Computed values

AlCuIrZr (space group P4/nmm, No. 129) | WC (remark: doubtful: it includes the strain energy of another functional's geometry) | ΔE relative to the F-43m configuration 68.04 meV per atom
TaCuF6 (space group P42/mcm, No. 132) | r2SCAN meta-GGA | crystal density 5.908 g cm⁻³ | average nearest-neighbor distance ⟨dNN⟩ 1.944 Å | a-axis lattice constant 4.742 Å | c lattice constant 8.961 Å | average Cu-site bond length (4 nearest neighbors) 2.168 Å
Al7NiRh2Ru4 (space group C2/m, No. 12), at 12 GPa | DFT (PBEsol) | cell volume per atom 12.3 Å3/atom
ZnMg3Cd4S2Te6 (space group Cm, No. 8) | r2SCAN meta-GGA | a-axis lattice constant 30.11 Å | cell parameter along the b axis 4.431 Å | c lattice constant 7.690 Å | crystal density 4.747 g cm⁻³ | average nearest-neighbor distance ⟨dNN⟩ 2.671 Å | cell angle beta (conventional cell) 104.8 degrees